Computed values

Formula; Space group; Method; Theoretical direct gap Eg,dir [eV]
InAlAsSb; P3m1, No. 156; B3LYP; 0.905
CsAcS2; P63/mmc, No. 194; DD-r²SCANH; 4.655
La4Si3GeO14; Pm, No. 6; DD-r²SCANH; 7.886
AlSBr; Pmn21; HISS; 4.293